Compound & Symmetry & System & Functional & Result \\
\hline
Ca2Ir5B4 & Fmmm & - & HSE06 & near-Fermi-level density of states (DOS, window half-width ≈ 0.4 eV) 0.240 states/eV per atom \\
cubic Zr$_2$AgS$_4$ & Fd-3m, cubic & substitutional selenium on the sulfur site, sublattice concentration 1/32 & HSE06 & near-Fermi-level density of states (DOS, window half-width ≈ 0.4 eV) 0.350 states/eV per atom \\
hexagonal hafnium mononitride (HfN) & P6$_3$/mmc, hexagonal & - & r2SCAN-L & near-Fermi-level density of states (DOS, window half-width ≈ 0.4 eV) 0.246 states/eV per atom \\
tetragonal ScCoIn$_5$ & P4/mmm, tetragonal & substitutional iron on the cobalt site, sublattice concentration 1/4 & PBEsol & near-Fermi-level density of states (DOS, window half-width ≈ 0.4 eV) 0.451 states/eV per atom; spin polarisation in the vicinity of the Fermi level -6.94 %; net spin magnetisation per cell 0.405 μ_B; largest local magnetic moment (spin contribution) 0.748 μ_B \\
cubic Sr$_4$TaTi$_3$O$_{12}$ & Im-3m, cubic & - & BLYP & near-Fermi-level density of states (DOS, window half-width ≈ 0.4 eV) 0.175 states/eV per atom \\
La3PSe2 & C2/m & - & r2SCAN & near-Fermi-level density of states (DOS, window half-width ≈ 0.4 eV) 0.451 states/eV per atom \\
rhombohedral Zr$_4$P$_3$S & R-3m, rhombohedral & neutral sulfur vacancy defect, 32 atoms/cell & OFR2 & near-Fermi-level density of states (DOS, window half-width ≈ 0.4 eV) 0.495 states/eV per atom \\
tetragonal iron hemiboride & I4/mcm, tetragonal & substitutional carbon on the boron site, sublattice concentration 1/8 & r2SCAN & near-Fermi-level density of states (DOS, window half-width ≈ 0.4 eV) 0.458 states/eV per atom; spin polarisation in the vicinity of the Fermi level -43.98 %; net spin magnetisation per cell 36.92 μ_B; largest local magnetic moment (spin contribution) 2.523 μ_B \\
Co2AgCu4 & R3m & Au substituting for Co (site 1 of 2), 12.5% Au & r2SCAN & near-Fermi-level density of states (DOS, window half-width ≈ 0.4 eV) 0.489 states/eV per atom; spin polarisation in the vicinity of the Fermi level -45.29 %; net spin magnetisation per cell 13.22 μ_B; largest local magnetic moment (spin contribution) 1.959 μ_B \\
tetragonal In$_6$AsSb$_5$ & P4mm, tetragonal & neutral indium vacancy defect (next to 2 In and 4 Sb), 24 atoms/cell & LDA & near-Fermi-level density of states (DOS, window half-width ≈ 0.4 eV) 0.414 states/eV per atom \\
tetragonal YTi$_2$Rh$_2$ & I4/mmm, tetragonal & neutral hydrogen interstitial, 25 atoms/cell & GAM & near-Fermi-level density of states (DOS, window half-width ≈ 0.4 eV) 0.925 states/eV per atom \\
W3MoGeSi7 & Imm2 & Zr substituting for W (next to 1 Ge and 9 Si), 1 in 9 & r2SCAN+SOC & near-Fermi-level density of states (DOS, window half-width ≈ 0.4 eV) 0.198 states/eV per atom \\
tetragonal AgCu$_2$Zn$_3$ & P4/mmm, tetragonal & neutral copper vacancy defect, 24 atoms/cell & HSE06 & near-Fermi-level density of states (DOS, window half-width ≈ 0.4 eV) 0.217 states/eV per atom \\
trigonal CaCuSn & P31m, trigonal & - & rev-vdW-DF2 & near-Fermi-level density of states (DOS, window half-width ≈ 0.4 eV) 0.470 states/eV per atom \\
cubic Hf$_4$Co$_7$Ge$_6$ & Im-3m, cubic & substitutional nickel on the cobalt site (6-fold site), sublattice concentration 1/14 & HSEsol & near-Fermi-level density of states (DOS, window half-width ≈ 0.4 eV) 0.362 states/eV per atom \\
monoclinic SrCaN$_4$ & C2, monoclinic & substitutional lutetium on the strontium site, sublattice concentration 1/4 & PBEsol+U & near-Fermi-level density of states (DOS, window half-width ≈ 0.4 eV) 0.420 states/eV per atom \\
Zr5AlSn3 & P63/mcm & neutral Sn interstitial, 36-atom cell & SG4 & near-Fermi-level density of states (DOS, window half-width ≈ 0.4 eV) 0.605 states/eV per atom \\
Ba4TeSI2 & Cmmm & - & r2SCAN & near-Fermi-level density of states (DOS, window half-width ≈ 0.4 eV) 0.384 states/eV per atom \\
Ag2SnBiTe4 & P2/m & Sb substituting for Bi, 1 in 4 & PBEsol & near-Fermi-level density of states (DOS, window half-width ≈ 0.4 eV) 0.336 states/eV per atom \\
tetragonal PdZn$_3$ & I4/mmm, tetragonal & neutral palladium vacancy defect, 36 atoms/cell & optPBE-vdW & near-Fermi-level density of states (DOS, window half-width ≈ 0.4 eV) 0.243 states/eV per atom \\
In5Bi2Te & Fmm2 & - & r2SCAN+SOC & near-Fermi-level density of states (DOS, window half-width ≈ 0.4 eV) 0.417 states/eV per atom \\
tetragonal Ca$_3$ZrPd$_4$ & P4/mmm, tetragonal & - & OFR2 & near-Fermi-level density of states (DOS, window half-width ≈ 0.4 eV) 0.484 states/eV per atom \\
Sc2RhGa8 & Cmmm & Y substituting for Sc, 1 in 6 & HISS & near-Fermi-level density of states (DOS, window half-width ≈ 0.4 eV) 0.256 states/eV per atom \\
triclinic Sc$_3$Te$_2$Se$_2$ & P-1, triclinic & substitutional gallium on the scandium site (next to 3 Se and 3 Te), sublattice concentration 1/12 & PBEsol & near-Fermi-level density of states (DOS, window half-width ≈ 0.4 eV) 0.315 states/eV per atom \\